Calculated properties

hydroxylated (1̄11) surface of monoclinic ZrO₂ with 4.5 bridging OH groups per nm², C atom (in C6H17HfN2O; bonded to 3 H and C; one of 2 alike) of the adsorbed product of the step O-Hf(NEtMe)3* + H2O → O-Hf(NEtMe)2(OH)* + HNEtMe (earlier: Hf(NEtMe)4 binds at O-H and loses NEtMe as HNEtMe), coverage 0.75 per nm²
functional: PBEsol ΔSCF on r2SCAN+rVV10 geometries
remark: not checked against measurements; the product may have lower forms
BE(C 1s) − BE(C 1s of C bonded to 3 H and one C in Hf(NEtMe)4 gas): -0.83 eV

amorphous Al₂O₃ surface at a coverage of 7.2 OH per nm², C atom (bonded to 3 H and C; one of 8 alike) of intact adsorbed Ti(OiPr)4, coverage 0.45 per nm²
functional: HSE06 ΔSCF on r2SCAN+rVV10 geometries
remark: not checked against measurements; one small patch, and a learned potential made the glass; the surface is metastable, as it has a lower form; a bond of the surface opens
core-level C 1s binding-energy shift (relative to C bonded to 3 H and C in gaseous Ti(OiPr)4): -0.02 eV

H_fcc/Ru(0001) at θ_H = 1, C atom (in C16H40N4Ta, which has no bond to the surface; bonded to 3 H and C; one of 9 alike) of reacted Ta(NtBu)(NEt2)3 (turned into C16H40N4Ta (with H from the slab, with no bond to the surface)), coverage 0.63 per nm²
functional: r2SCAN ΔSCF on r2SCAN+rVV10 geometries
remark: not checked against measurements; other products may be lower; the hole is probably overscreened in this small cell
core-level C 1s binding-energy shift (relative to C bonded to 3 H and C in gaseous Ta(NtBu)(NEt2)3, a mean over 9 such atoms, after adding the adsorbate-free surface's work function): 0.58 eV
final-state (screening) part of the C 1s shift (relative to C bonded to 3 H and C in gaseous Ta(NtBu)(NEt2)3, a mean over 9 such atoms, after adding the adsorbate-free surface's work function): -1.36 eV

hydroxylated monoclinic HfO2(-111), with 2.3 terminal OH and 2.3 bridging OH per nm², C atom (in C7H9Ru; bonded to H, 2 C and Ru; one of 4 alike) of the adsorbed product of the step O-H* + Ru(EtCp)(dmpd) → O-Ru(EtCp)* + Hdmpd (dmpd = 2,4-dimethylpentadienyl), coverage 0.76 per nm²
functional: r2SCAN ΔSCF on r2SCAN+rVV10 geometries
remark: not checked against measurements; the product may have lower forms
core-level C 1s binding-energy shift (relative to C bonded to H, 2 C and Ru in gaseous Ru(EtCp)(dmpd), C-C 1.43 Å, C-Ru 2.22 Å): 0.10 eV
initial-state part of the C 1s shift (relative to C bonded to H, 2 C and Ru in gaseous Ru(EtCp)(dmpd), C-C 1.43 Å, C-Ru 2.22 Å): 0.91 eV
final-state (screening) part of the C 1s shift (relative to C bonded to H, 2 C and Ru in gaseous Ru(EtCp)(dmpd), C-C 1.43 Å, C-Ru 2.22 Å): -0.81 eV

SiO2 on the polar faces of 4H-SiC, C atom (bonded to 1 H at 1.09 Å, 1 C at 1.70 Å and 2 Si at 1.86 to 1.87 Å; 3.8 Å from the defect's centre; 0.1 Å into the amorphous SiO2 from the interface at the Si face (0001) of 4H-SiC) at an O vacancy (charge +2; 2.7 Å into the amorphous SiO2 from the interface at the Si face (0001) of 4H-SiC) in a stack
functional: r2SCAN ΔSCF on HSE06 geometries
remark: atoms' shifts narrowly missed their lab check; one small model of the interface; a final state kept from drawing electrons into an empty level; includes this model's interface dipole; not converged with the cell's size
C 1s BE shift (reference: mean peak position inside defect-free 4H-SiC): 2.81 eV

uncovered (100) face of Si₀.₅Ge₀.₅, reconstructed into asymmetric dimers with primitive (2×2) periodicity, C atom (bonded to H, 2 C and Ru; one of 5 alike) of intact adsorbed Ru(EtCp)2, coverage 0.82 per nm²
functional: PBEsol ΔSCF on r2SCAN+rVV10 geometries
remark: not checked against measurements; one random arrangement of the alloy; partly dissociated, with a bond stretched by over 18%
core-level C 1s binding-energy shift (relative to C bonded to H, 2 C and Ru in gaseous Ru(EtCp)2, a mean over 5 such atoms): -0.08 eV

bare cubic TaN(100), distorted, C atom (bonded to 2 H, C and Al, and to Ta of the surface; one of 2 alike) of intact adsorbed AlEt3, coverage 0.65 per nm²
functional: RPBE ΔSCF on r2SCAN+rVV10 geometries
remark: not checked against measurements; the thin slab distorts; the surface is metastable, as it has a lower form; the slab is probably too thin, so it may be 0.4 eV off
core-level C 1s binding-energy shift (relative to C bonded to 2 H, C and Al in gaseous AlEt3, after adding the adsorbate-free surface's work function): -1.45 eV

GaAs(100)-(2×2), ending in As dimers with one H each, C atom (in C5H16NSi, which has no bond to the surface; bonded to 3 H and Si; C-Si 1.86 Å) of reacted SiMe3(NMe2) (turned into C5H16NSi (with H from the slab, with no bond to the surface)), coverage 0.78 per nm²
functional: PBEsol ΔSCF on r2SCAN+rVV10 geometries
remark: not checked against measurements; other products may be lower
C 1s core-electron binding energy (CEBE) relative to that of C with 3 H and one Si as bonded neighbours in the free Me3SiNMe2 molecule: 1.05 eV

α-cristobalite SiO2(101) with 4.9 single silanols per nm², C atom (bonded to H, N and 2 C; one of 4 alike) of intact adsorbed bis(N,N'-diisopropylacetamidinato)magnesium, coverage 0.61 per nm²
functional: r2SCAN ΔSCF on r2SCAN+rVV10 geometries
remark: not checked against measurements; at best metastable, as a reacted form is lower
core-level C 1s binding-energy shift (relative to C bonded to H, N and 2 C in gaseous Mg(iPr-amd)2): 0.06 eV
initial-state part of the C 1s shift (relative to C bonded to H, N and 2 C in gaseous Mg(iPr-amd)2): 0.61 eV
final-state (screening) part of the C 1s shift (relative to C bonded to H, N and 2 C in gaseous Mg(iPr-amd)2): -0.55 eV

adsorbate-free Ta (110) facet, C atom (in C6H18N3Ti; bonded to 3 H and N; C-N 1.44 Å) of the adsorbed product of the step Ti(NMe2)4 → Ti(NMe2)3* + NMe2*, coverage 0.81 per nm²
functional: PBEsol ΔSCF on r2SCAN+rVV10 geometries
remark: not checked against measurements; the product may have lower forms; the hole is probably overscreened in this small cell
core-level C 1s binding-energy shift (relative to C bonded to 3 H and N in gaseous Ti(NMe2)4, a mean over 8 such atoms, after adding the adsorbate-free surface's work function): -0.34 eV

adsorbate-free Cu (100) facet, C atom (in CH3; bonded to 3 H, and to 2 Cu of the surface; one of 2 alike) of reacted InMe3 (split into CH3In (on Cu) and 2 × CH3 (on Cu)), coverage 0.99 per nm²
functional: PBEsol ΔSCF on r2SCAN+rVV10 geometries
remark: not checked against measurements; other products may be lower
C 1s CLS (ref.: C bonded to 3 H and In in InMe3 gas, WF of adsorbate-free surface added): -1.20 eV

zinc-blende InP (F-43m), C on P's site next to S on P's site, charge 0, atom: C with 4 In at 2.21 to 2.24 Å, part of the defect
functional: HSE06 ΔSCF on r2SCAN geometries
remark: such values missed their lab check; one k-point can split like atoms by about 0.3 eV
C 1s XPS chemical shift vs. C on the P site (q = -1): 0.31 eV

adsorbate-free Rh (111) facet, C atom (in C2H6Al; bonded to 3 H and Al) of the adsorbed product of the step AlMe3 → AlMe2* + Me*, coverage 1.01 per nm²
functional: r2SCAN ΔSCF on r2SCAN+rVV10 geometries
remark: not checked against measurements; the product may have lower forms
vacuum-referenced C 1s BE shift (adsorbate-free substrate's work function added) from the vapor-phase AlMe3 value for C with bonds to 3 H and Al: -0.88 eV
initial-state part of the C 1s shift (relative to C bonded to 3 H and Al in gaseous AlMe3, after adding the adsorbate-free surface's work function): 1.02 eV
final-state (screening) part of the C 1s shift (relative to C bonded to 3 H and Al in gaseous AlMe3, after adding the adsorbate-free surface's work function): -1.90 eV

gaseous diethylamine (HNEt2), C atom (bonded to 2 H, N and C; one of 2 alike), isolated molecule
functional: all-electron r2SCAN ΔSCF on r2SCAN+rVV10 geometries
C 1s core-level shift with respect to C bound to 4 H atoms in gaseous CH₄: 0.39 eV

adsorbate-free Co (0001) facet, C atom (bonded to 2 H and 2 C; one of 2 alike) of intact adsorbed BuOH, coverage 1.19 per nm²
functional: RPBE ΔSCF on r2SCAN+rVV10 geometries
remark: not checked against measurements; the hole is probably overscreened in this small cell
core-level C 1s binding-energy shift (relative to C bonded to 2 H and 2 C in gaseous BuOH, a mean over 2 such atoms, after adding the adsorbate-free surface's work function): -0.61 eV

4H-SiC, gallium–carbon defect pair (Ga_Si–Cᵢ), 4H polytype, charge -1, on the Si site with 4 C at 1.88 to 1.89 Å and the C site with 4 Si at 1.88 to 1.90 Å, atom: C with 1 C at 1.35 Å, 2 Si at 1.78 to 1.87 Å and 1 Ga at 2.14 Å, part of the defect
functional: r2SCAN ΔSCF
remark: such values missed their lab check
C 1s XPS chemical shift vs. the mean of all carbon sites in the defect-free crystal: -0.58 eV
initial-state C 1s binding-energy shift with respect to the C site average in the pristine crystal: -0.40 eV
final-state relaxation contribution to the C 1s BE shift from the perfect-lattice C site average: -0.18 eV